First-principles data

Within HISS, a C dangling bond (backed by three Si, a C adatom over a second-layer C) near the interface of nitrided SiO2 on the polar faces of 4H-SiC (0.5 Å into the amorphous SiO2 from interface 1, the Si face, (0001), of 4H-SiC against nitrided SiO2, total charge +1, reaction: C-H + H in a bond of the channel → bare C + H2) (remark: one path at one site in one model; the bonds that change differ from those named; an end point may not be fully relaxed; more than one step, with one saddle converged; the same calculation in HSE06 missed its lab check) is found to have an energy of the transition state relative to the neutral dangling bond alone, H2 in the gas and a hole at the valence edge of 4H-SiC of -1.32 eV.
a C3≡Si• dangling bond near the Al<sub>2</sub>O<sub>3</sub>/4H-SiC(0001) interface (0.8 Å into the 4H-SiC from interface 1, the Si face, (0001), of 4H-SiC against Al2O3, total charge +1, reaction: Si-H + H in a bond of the channel → bare Si + H2) was studied in r2SCAN (remark: one path at one site in one model; an end point may not be fully relaxed; more than one step, with one saddle converged; the same calculation in HSE06 missed its lab check), where its energy of the transition state relative to the neutral dangling bond alone, H2 in the gas and a hole at the valence edge of 4H-SiC equals -0.77 eV.